Simulation summary

formula, case, theory, remark, result
CF₃ on Si(100)-(2×1) with each dimer atom capped by a single Cl, 0.85 intact molecules per nm², r²SCAN+rVV10, a bond of the surface opens, "distortion energy of the surface on adsorption 2.51 eV; deformation energy of the adsorbate 0.17 eV; interaction energy of the deformed adsorbate and surface -3.05 eV; ΔEc,nl on adsorption (nonlocal dispersion term) -0.30 eV; ΔZPVE upon adsorption 0.04 eV; highest harmonic vibrational frequency of the adsorbate 1129 1/cm"
WCl5 adsorbed on β-Si3N4(0001) with 6.0 F and 6.0 NH per nm², "coverage 0.67 per nm², intact", r²SCAN+rVV10, -, "distortion energy of the surface on adsorption 0.07 eV; deformation energy of the adsorbate 0.31 eV; interaction energy of the deformed adsorbate and surface -1.05 eV; ΔEc,nl on adsorption (nonlocal dispersion term) -0.47 eV; ΔZPVE upon adsorption 0.02 eV; highest harmonic vibrational frequency of the adsorbate 415 1/cm"
HCl adsorbed on graphite(0001), "coverage 0.77 per nm², intact", r²SCAN+rVV10, -, "distortion energy of the surface on adsorption 0.00 eV; deformation energy of the adsorbate 0.00 eV; interaction energy of the deformed adsorbate and surface -0.18 eV; ΔEc,nl on adsorption (nonlocal dispersion term) -0.10 eV; ΔZPVE upon adsorption 0.02 eV; highest harmonic vibrational frequency of the adsorbate 2877 1/cm"
AlCl₃ on the (111) face of fluorinated bixbyite Y₂O₃ with 3.1 bridging F/nm², 0.52 intact molecules per nm², r²SCAN+rVV10, -, "distortion energy of the surface on adsorption 0.65 eV; deformation energy of the adsorbate 0.81 eV; interaction energy of the deformed adsorbate and surface -5.07 eV; ΔEc,nl on adsorption (nonlocal dispersion term) -0.37 eV; ΔZPVE upon adsorption 0.04 eV; highest harmonic vibrational frequency of the adsorbate 752 1/cm"
"(3-aminopropyl)triethoxysilane adsorbed on amorphous Si2N2O with 1.7 NH2, 3.4 OH and 3.4 NH per nm²", 0.85 intact molecules per nm², r²SCAN+rVV10, "one small patch, and a learned potential made the glass; the surface is metastable, as it has a lower form", "distortion energy of the surface on adsorption 0.52 eV; deformation energy of the adsorbate 0.10 eV; interaction energy of the deformed adsorbate and surface -2.12 eV; ΔEc,nl on adsorption (nonlocal dispersion term) -0.65 eV"
CF₃ on clean RuAl(110), 1.00 intact molecules per nm², r²SCAN+rVV10, "at best metastable, as a reacted form is lower in r2SCAN+rVV10", "distortion energy of the surface on adsorption 0.10 eV; deformation energy of the adsorbate 0.65 eV; interaction energy of the deformed adsorbate and surface -3.08 eV; ΔEc,nl on adsorption (nonlocal dispersion term) -0.23 eV; ΔZPVE upon adsorption 0.00 eV; highest harmonic vibrational frequency of the adsorbate 1052 1/cm"
tBuCOOH adsorbed on amorphous SiO2 with 4.1 Si-CH3 per nm², "coverage 0.69 per nm², intact", r²SCAN+rVV10, "one small patch, and a learned potential made the glass; at best metastable, as a reacted form is lower in r2SCAN+rVV10", "distortion energy of the surface on adsorption 0.03 eV; deformation energy of the adsorbate 0.04 eV; interaction energy of the deformed adsorbate and surface -0.67 eV; ΔEc,nl on adsorption (nonlocal dispersion term) -0.26 eV"
"BuSH adsorbed on fluorinated monoclinic HfO2(-111), with 18.3 F per nm²", 0.76 intact molecules per nm², r²SCAN+rVV10, "the surface is metastable, as it has a lower form; a bond of the surface opens", "distortion energy of the surface on adsorption 0.51 eV; deformation energy of the adsorbate 0.06 eV; interaction energy of the deformed adsorbate and surface -1.61 eV; ΔEc,nl on adsorption (nonlocal dispersion term) -0.42 eV"